crystal & symmetry & functional & a-axis lattice constant [Å] & calculated density [g cm⁻³] & average nearest-neighbor distance [Å] & closest atom–atom distance [Å] \\
\hline
WMnFeAl & F-43m & PBEsol & 5.799 & 10.95 & 2.511 & 2.511 \\